Simulation summary

- Ru$_{2}$Sc$_{7}$Se$_{2}$ (space group Imm2), 99Ru Mössbauer spectrum: r2SCAN isomer shift against Ru metal (Ru) 0.27 mm/s, quadrupole coupling (Ru) -0.97 mm/s, field gradient Vzz (Ru) -12.5 ×10²¹ V/m², field gradient's asymmetry (Ru) 0.50
- LaRu$_{2}$Sn$_{2}$ (space group I4/mmm), 99Ru Mössbauer spectrum: r2SCAN isomer shift against Ru metal (Ru) -0.59 mm/s, quadrupole coupling (Ru) 0.12 mm/s, field gradient Vzz (Ru) 1.60 ×10²¹ V/m², field gradient's asymmetry (Ru) 0.00
- GaRhRuSc (space group Pmmm), 99Ru Mössbauer spectrum: r2SCAN isomer shift against Ru metal (Ru) -0.45 mm/s, quadrupole coupling (Ru) 0.25 mm/s, field gradient Vzz (Ru) 3.27 ×10²¹ V/m², field gradient's asymmetry (Ru) 0.73
- AgF$_{6}$NiRu (space group P$\bar{3}$1c), 99Ru Mössbauer spectrum: r2SCAN isomer shift against Ru metal (Ru) -0.77 mm/s, quadrupole coupling (Ru) 1.40 mm/s, field gradient Vzz (Ru) 18.1 ×10²¹ V/m², field gradient's asymmetry (Ru) 0.00
- RuPdZnSn (space group Pmmm), 99Ru Mössbauer spectrum: r2SCAN isomer shift against Ru metal (Ru) -0.77 mm/s, quadrupole coupling (Ru) -0.20 mm/s, field gradient Vzz (Ru) -2.63 ×10²¹ V/m², field gradient's asymmetry (Ru) 0.60
- Nb$_{2}$Ru (space group P$\bar{3}$m1), 99Ru Mössbauer spectrum: r2SCAN isomer shift against Ru metal (Ru) 0.06 mm/s, quadrupole coupling (Ru) 0.06 mm/s, field gradient Vzz (Ru) 0.77 ×10²¹ V/m², field gradient's asymmetry (Ru) 0.00
- AlRuZr (space group Cmcm), 99Ru Mössbauer spectrum: r2SCAN isomer shift against Ru metal (Ru) 0.00 mm/s, quadrupole coupling (Ru) -0.25 mm/s, field gradient Vzz (Ru) -3.17 ×10²¹ V/m², field gradient's asymmetry (Ru) 0.62
- Al₁₀PrRu₂ (space group Cmcm), 99Ru Mössbauer spectrum: r2SCAN isomer shift against Ru metal (Ru) -0.35 mm/s, quadrupole coupling (Ru) 0.18 mm/s, field gradient Vzz (Ru) 2.32 ×10²¹ V/m², field gradient's asymmetry (Ru) 0.24
- Ga$_{3}$RhRu$_{2}$Sc$_{3}$ (space group P$\bar{6}$2m), 99Ru Mössbauer spectrum: r2SCAN isomer shift against Ru metal (Ru) -0.06 mm/s, quadrupole coupling (Ru) 0.41 mm/s, field gradient Vzz (Ru) 5.25 ×10²¹ V/m², field gradient's asymmetry (Ru) 0.00
- GeRu$_{2}$Y$_{2}$ (space group C2/c), 99Ru Mössbauer spectrum: r2SCAN isomer shift against Ru metal (Ru) 0.05 mm/s, quadrupole coupling (Ru) -0.50 mm/s, field gradient Vzz (Ru) -6.40 ×10²¹ V/m², field gradient's asymmetry (Ru) 0.55
- Ba$_{2}$O$_{6}$RuSr (space group Fm$\bar{3}$m), 99Ru Mössbauer spectrum: r2SCAN isomer shift against Ru metal (Ru) 0.38 mm/s, quadrupole coupling (Ru) 0.00 mm/s
- CoRuSi (space group P4/nmm), 99Ru Mössbauer spectrum: r2SCAN isomer shift against Ru metal (Ru) -0.49 mm/s, quadrupole coupling (Ru) -0.74 mm/s, field gradient Vzz (Ru) -9.53 ×10²¹ V/m², field gradient's asymmetry (Ru) 0.00
- Al$_{3}$RuSc$_{4}$ (space group P4/mmm), 99Ru Mössbauer spectrum: r2SCAN isomer shift against Ru metal (Ru) -0.09 mm/s, quadrupole coupling (Ru) 0.07 mm/s, field gradient Vzz (Ru) 0.85 ×10²¹ V/m², field gradient's asymmetry (Ru) 0.00
- ZrTaFeRu (space group P4mm), 99Ru Mössbauer spectrum: r2SCAN isomer shift against Ru metal (Ru) 0.02 mm/s, quadrupole coupling (Ru) 0.05 mm/s, field gradient Vzz (Ru) 0.62 ×10²¹ V/m², field gradient's asymmetry (Ru) 0.00
- Ba₃ErO₉Ru₂ (space group P6₃/mmc), 99Ru Mössbauer spectrum: r2SCAN isomer shift against Ru metal (Ru) -0.07 mm/s, quadrupole coupling (Ru) -0.73 mm/s, field gradient Vzz (Ru) -9.48 ×10²¹ V/m², field gradient's asymmetry (Ru) 0.00
- Ag$_{2}$Cl$_{6}$RuTl (space group R$\bar{3}$), 99Ru Mössbauer spectrum: r2SCAN+rVV10 isomer shift against Ru metal (Ru) -0.64 mm/s, quadrupole coupling (Ru) 1.37 mm/s, field gradient Vzz (Ru) 17.7 ×10²¹ V/m², field gradient's asymmetry (Ru) 0.10
- Ti2TaRu (space group P4/mmm), 99Ru Mössbauer spectrum: r2SCAN isomer shift against Ru metal (Ru) 0.05 mm/s, quadrupole coupling (Ru) -0.02 mm/s, field gradient Vzz (Ru) -0.26 ×10²¹ V/m², field gradient's asymmetry (Ru) 0.00
- B$_{2}$Ca$_{2}$FeRu (space group P$\bar{4}$m2), 99Ru Mössbauer spectrum: r2SCAN+rVV10 isomer shift against Ru metal (Ru) 0.07 mm/s, quadrupole coupling (Ru) 0.88 mm/s, field gradient Vzz (Ru) 11.4 ×10²¹ V/m², field gradient's asymmetry (Ru) 0.00
- RuY$_{2}$Zn$_{16}$ (space group R3m), 99Ru Mössbauer spectrum: r2SCAN isomer shift against Ru metal (Ru) -0.56 mm/s, quadrupole coupling (Ru) 0.11 mm/s, field gradient Vzz (Ru) 1.40 ×10²¹ V/m², field gradient's asymmetry (Ru) 0.00
- SrRuVO6 (space group P3), 99Ru Mössbauer spectrum: r2SCAN isomer shift against Ru metal (Ru) 0.05 mm/s, quadrupole coupling (Ru) 0.12 mm/s
- PdRuSc$_{6}$ (space group I4/mmm), 99Ru Mössbauer spectrum: r2SCAN isomer shift against Ru metal (Ru) 0.04 mm/s, quadrupole coupling (Ru) -0.33 mm/s, field gradient Vzz (Ru) -4.32 ×10²¹ V/m², field gradient's asymmetry (Ru) 0.00
- Sc3Ru2Ag (space group P4/mmm), 99Ru Mössbauer spectrum: r2SCAN isomer shift against Ru metal (Ru) -0.08 mm/s, quadrupole coupling (Ru) 0.31 mm/s, field gradient Vzz (Ru) 4.00 ×10²¹ V/m², field gradient's asymmetry (Ru) 0.00
- Hf$_{3}$Ru$_{2}$Tc (space group P4/mmm), 99Ru Mössbauer spectrum: r2SCAN isomer shift against Ru metal (Ru) -0.10 mm/s, quadrupole coupling (Ru) -0.15 mm/s, field gradient Vzz (Ru) -1.97 ×10²¹ V/m², field gradient's asymmetry (Ru) 0.00
- Ru2ZrAl (space group P4/mmm), 99Ru Mössbauer spectrum: r2SCAN isomer shift against Ru metal (Ru) -0.29 mm/s, quadrupole coupling (Ru) -0.53 mm/s, field gradient Vzz (Ru) -6.78 ×10²¹ V/m², field gradient's asymmetry (Ru) 0.22